Computed values

We ran HSE06 on r2SCAN geometries on the (110) antiphase boundary in gallium(III) phosphide (F$\bar{4}$3m, #216) (after in-plane translation away from the ideal configuration, under 2% in-plane biaxial compression, one fault every 30 Å) (remark: not checked against measurements) and found that its calculated band gap reduction is 0.320 eV, its valence-band offset relative to the perfect crystal (positive when the edge is higher) is 0.261 eV, its conduction band minimum relative to that of the pristine bulk is -0.059 eV and its calculated bandgap of the fault-free crystal is 1.888 eV.

When C on N's site next to C on N's site in β-Si3N4 (P63/m) (charge -1, spin 1/2, on the N site with 3 Si at a mean 1.73 Å and the N site with 3 Si at a mean 1.73 Å, about C3h symmetry, nucleus: Si with 4 N at 1.73 Å, 3.88 Å from the atom with the most spin, mean of 3 alike) is calculated with HSE (remark: this charge is never the stable one), the spin density integrated over the atom's Voronoi cell is 0.000 electrons.